Computed values

With r2SCAN+rVV10, we obtain for KTeO3F(011) in No. 14 (remark: perhaps lowered by a distortion) a surface energy γ of 0.31 J/m^2. Calculations on Cr3Si-type V3Pt(310) with r2SCAN meta-GGA yield a surface energy γ of 2.79 J/m^2. Calculations on Ta3Au2(114) in No. 139 with r2SCAN+rVV10 yield a surface energy γ of 2.67 J/m^2. With r2SCAN meta-GGA, we obtain for the (11-20) surface of Ga2ZrSe2S2 in P3m1 a surface energy γ of 0.71 J/m^2. Calculations on Sc2ZrRe3Os2(40-41) in No. 166 with r2SCAN meta-GGA yield a surface energy γ of 2.70 J/m^2. With r2SCAN meta-GGA, we obtain for Ta4FeSiB2(111) in No. 140 a surface energy γ of 3.25 J/m^2. Calculations on the (10-17) surface of MgNi3Cu2 in R3m with r2SCAN meta-GGA yield a surface energy γ of 1.75 J/m^2. With r2SCAN meta-GGA, we obtain for the (110) surface of La5Y3O12 in I212121 a surface energy γ of 0.99 J/m^2.